Calculated properties

## tetragonal Pd<sub>8</sub>Te [I4/mmm], -2% [001] uniaxial strain
DFT (r2SCAN) results
unit-cell parameter a: 8.393 angstrom
unit-cell parameter c: 3.971 angstrom
ρ<sub>calc</sub>: 11.62 g/cm³
⟨d<sub>NN</sub>⟩: 2.777 angstrom
distance from palladium to the closest atom in its first coordination shell: 2.770 angstrom
longest Pd–X distance (X = first-shell neighbor): 2.827 angstrom

## TiMo2Al9 [Fmmm]
DFT (r2SCAN) results
unit-cell parameter a: 5.355 angstrom
b: 8.376 angstrom
unit-cell parameter c: 16.10 angstrom
ρ<sub>calc</sub>: 4.438 g/cm³
⟨d<sub>NN</sub>⟩: 2.666 angstrom

## antiperovskite Mn<sub>4</sub>N [Pm-3m], under 6 GPa pressure
DFT (r2SCAN) results
unit-cell parameter a: 3.916 angstrom
ρ<sub>calc</sub>: 6.462 g/cm³
⟨d<sub>NN</sub>⟩: 2.120 angstrom
distance from manganese to the closest atom in its first coordination shell: 1.958 angstrom
longest Mn–X distance (X = first-shell neighbor): 2.769 angstrom
relative volume change: -4.995 %
experiment: Mn4N (Pm-3m) at ambient pressure: density 6.789 g/cm³ (X-ray density); Mn4N (perovskite, Pm-3m) at ambient pressure: a = 3.857 Å

## monoclinic HfSnS<sub>2</sub>Se<sub>2</sub> [Cm], -3% [001] uniaxial strain
r²SCAN+D3(BJ) results
unit-cell parameter a: 13.66 angstrom
b: 3.737 angstrom
unit-cell parameter c: 6.322 angstrom
ρ<sub>calc</sub>: 5.942 g/cm³
⟨d<sub>NN</sub>⟩: 2.574 angstrom
distance from tin to the closest atom in its first coordination shell: 2.604 angstrom